Computed values

a-HfO₂ with a surface OH coverage of 6.7 per nm², inhibitor layer of acetic acid (bound by AcOH + OH* → C2H3O2* + H2O), 1.19 nm² cell, 0.8 molecules per nm²
functional: r2SCAN+rVV10
remark: one patch of a glass that a learned potential made
vdW surface coverage fraction: 0.14
diameter of the largest pinhole in the layer: 10.1 angstrom
mean z_top of the molecules above the surface: 2.2 angstrom

amorphous Si3N4 with 4.3 NH2 and 4.3 NH per nm², inhibitor layer of CF3C2H4SH (bound by CF3C2H4SH + NH2* → C3H4SF3* + NH3), 1.16 nm² cell, 0.9 molecules per nm²
functional: r2SCAN+rVV10
remark: one patch of a glass that a learned potential made; the slab has a lower form; this layer may not form
vdW surface coverage fraction: 0.27
diameter of the largest pinhole in the layer: 8.1 angstrom
mean z_top of the molecules above the surface: 3.3 angstrom

bare molybdenum(110), inhibitor layer of trimethylamine (bound by NMe3 → C3H8N* + ½ H2), 1.54 nm² cell, 0.7 molecules per nm²
functional: r2SCAN+rVV10
remark: its electronic state is in doubt
vdW surface coverage fraction: 0.18
diameter of the largest pinhole in the layer: 9.2 angstrom
mean z_top of the molecules above the surface: 4.1 angstrom

bare copper(111), inhibitor layer of diethyl sulfide (bound by Et2S → C4H9S* + ½ H2), 1.48 nm² cell, 0.7 molecules per nm²
functional: r2SCAN+rVV10
vdW surface coverage fraction: 0.22
diameter of the largest pinhole in the layer: 8.3 angstrom
mean z_top of the molecules above the surface: 4.3 angstrom

bare tungsten(110), inhibitor layer of pyridine (bound by pyridine → C5H4N* + ½ H2), 1.48 nm² cell, 0.7 molecules per nm²
functional: r2SCAN+rVV10
vdW surface coverage fraction: 0.22
diameter of the largest pinhole in the layer: 8.7 angstrom
mean z_top of the molecules above the surface: 2.9 angstrom

methylated a-SiO₂ (SiOCH model) with 2.8 Si-CH₃ and 1.4 OH per nm², full inhibitor layer of pivalic acid (bound by tBuCOOH + OH* → C5H9O2* + H2O), 1.45 nm² cell, 0.7 molecules per nm²
functional: r2SCAN+rVV10
remark: another form might fill its gaps; one patch of a glass that a learned potential made; the slab may have a lower form; this layer may not form
vdW surface coverage fraction: 0.21
diameter of the largest pinhole in the layer: 10.5 angstrom
mean z_top of the molecules above the surface: 3.3 angstrom

amorphous MoO₃ slab with a surface OH density of 4.1 per nm², modeling the native oxide on molybdenum, inhibitor layer of (dimethylamino)trimethylsilane (bound by SiMe3(NMe2) + H* → SiC3H9* + C2H7N), 1.46 nm² cell, 0.7 molecules per nm²
functional: r2SCAN+rVV10
remark: one patch of a glass that a learned potential made
vdW surface coverage fraction: 0.20
diameter of the largest pinhole in the layer: 8.4 angstrom
mean z_top of the molecules above the surface: 2.8 angstrom

model Ru native oxide: disordered RuO₂ overlayer on Ru(0001), 3.8 OH per nm², full inhibitor layer of aniline (bound by aniline + OH* → C6H6N* + H2O), 1.57 nm² cell, 3.8 molecules per nm²
functional: r2SCAN+rVV10
remark: one patch of a glass that a learned potential made; sensitive to the site
vdW surface coverage fraction: 0.87
diameter of the largest pinhole in the layer: 1.6 angstrom
mean z_top of the molecules above the surface: 4.5 angstrom

bare TiN(100) slab, inhibitor layer of butylphosphonic acid (bound by BuPO3H2 → PC4H10O3* + ½ H2), 1.78 nm² cell, 0.6 molecules per nm²
functional: r2SCAN+rVV10
remark: its electronic state is in doubt
vdW surface coverage fraction: 0.22
diameter of the largest pinhole in the layer: 10.3 angstrom
mean z_top of the molecules above the surface: 4.8 angstrom

bare ruthenium(0001), inhibitor layer of 1,3-dimethylimidazol-2-ylidene (bound by IMe → C5H7N2* + ½ H2), 1.57 nm² cell, 0.6 molecules per nm²
functional: r2SCAN+rVV10
vdW surface coverage fraction: 0.19
diameter of the largest pinhole in the layer: 9.2 angstrom
mean z_top of the molecules above the surface: 5.3 angstrom

wurtzite CoO(0001) with 5.7 bridging OH per nm² (a model of native cobalt oxide), inhibitor layer of aniline (bound by aniline + OH* → C6H6N* + H2O), 1.40 nm² cell, 0.7 molecules per nm²
functional: r2SCAN+rVV10
vdW surface coverage fraction: 0.26
diameter of the largest pinhole in the layer: 7.6 angstrom
mean z_top of the molecules above the surface: 2.9 angstrom

amorphous Al2O3 with 7.2 OH per nm², inhibitor layer of 1-hexyne (bound by BuCCH + H* → C6H11*), 1.11 nm² cell, 0.9 molecules per nm²
functional: r2SCAN+rVV10
remark: one patch of a glass that a learned potential made; sensitive to the site; the slab has a lower form; this layer may not form
vdW surface coverage fraction: 0.34
diameter of the largest pinhole in the layer: 6.0 angstrom
mean z_top of the molecules above the surface: 2.5 angstrom